formula  case  functional  remark  result
clean anatase TiO₂(101) surface  surface Ti atom (bonded to 5 O, and to S of the adsorbate; 0.7 Å below the adsorbate-free surface's top heavy atom) beside intact adsorbed EtSH, areal coverage of 0.86 per square nanometer  PBEsol ΔSCF on r2SCAN+rVV10 geometries  its lab check passed, but had no case like this; its calibration, in a metal, may not carry over; less sure for a transition metal in a compound  core-level Ti 2p3/2 binding energy (from the vacuum level of the adsorbate-free surface, calibrated to one measured line) 462.88 eV
bare TiN(100) surface  surface Ti atom (bonded to 5 N, and to C of the adsorbate; 0.1 Å below the adsorbate-free surface's top heavy atom; one of 2 alike) beside intact adsorbed CF, areal coverage of 0.86 per square nanometer  r2SCAN ΔSCF on r2SCAN+rVV10 geometries  its lab check passed, but had no case like this; its calibration, in a metal, may not carry over; at best metastable, as a reacted form is lower  core-level Ti 2p3/2 binding energy (from the Fermi level, calibrated to one measured line) 454.85 eV